Q: What does transition-state theory on optB88-vdW//r2SCAN+rVV10 (no better than guessing on published processes) give for the initial uptake of RuO4 after the inhibitor benzotriazole (100 Pa; a layer with a one-molecule gap in each cell wherever it stays) on clean TiN(100) versus NH₂/NH-terminated amorphous Si₃N₄ (4.3 and 4.3 nm⁻², respectively) (precursor pressure of 10 Pa) (remark: r2SCAN+rVV10 missed its lab check on sticking probabilities; first steps on ideal surfaces, not a film's selectivity; one patch of a glass that a learned potential made; the slab has a lower form; this approach missed its lab check on selectivity; uptake on Si3N4 may be too low; uptake on TiN(100) is rough)?
A: The log10(rate on TiN(100) / rate on Si₃N₄) at 150 °C is -0.2, the log10(rate on TiN(100) / rate on Si₃N₄) at 250 °C is -0.1 and the log10(rate on TiN(100) / rate on Si₃N₄) at 350 °C is 0.1.